First-principles data

La4Pt3Cu (Pmm2) | r²SCAN | shear modulus 17.5 GPa | Young's modulus 48.9 GPa | Poisson ratio 0.39 | density 9.87 g/cm³ | hydrostatic bulk modulus 77.1 GPa | universal anisotropy index 0.93
Y₃RuI₃ (P2₁/m) | r²SCAN+rVV10 | field gradient Vzz (Ru) -13.1 ×10²¹ V/m² | field gradient's asymmetry (Ru) 0.42 | quadrupole coupling size (Ru) 145 MHz | highest NQR line (Ru) 42.2 MHz
Ac₂O₂Te (I4/mmm) | r²SCAN shifted to the HSE06 gap | refractive index at long wavelengths 2.36 | electronic permittivity 5.58 | refractive index at 589 nm 2.50 | birefringence at long wavelengths 0.105 | birefringence at 589 nm 0.159 | Abbe number 13
Zr₆MoRu₅ (Cmmm) | r²SCAN | electrons per atom (filled shells, Zr 4d) 2.9 | band centre from the Fermi level (filled shells, Zr 4d) -2.38 eV | electrons per atom (filled shells, Mo 4d) 5.5 | band centre from the Fermi level (filled shells, Mo 4d) -1.37 eV | electrons per atom (filled shells, Ru 4d) 7.4 | band centre from the Fermi level (filled shells, Ru 4d) -2.39 eV
Rb₂AlBr₅ (I4mm) | r²SCAN+rVV10 | nearest neighbours (Al–Br) 2.32 Å | nearest neighbours (Rb–Br) 3.60 Å
PrMo2Si2C (P4/mmm) | r²SCAN | energy of formation -0.5 eV per atom
BaCaAuBi (F4̄3m) | r²SCAN+rVV10 | elastic constant (C11) 79.0 GPa | elastic constant (C12) 20.6 GPa | elastic constant (C44) 5.0 GPa
Ba₂RhSb (Amm2) | r²SCAN+rVV10 | electrons per atom (filled shells, Sb 5p) 4.4 | band centre from the Fermi level (filled shells, Sb 5p) -2.60 eV